Calculated properties

According to vdW-DF-C09, Ti6Ru4CuRh (I4/mmm) (remark: doubtful: it includes the strain energy of another functional's geometry) has a ΔE_mix vs. P4/mmm Ti3Ru2Cu and P4/mmm Ti3Ru2Rh of -4.294 meV per atom.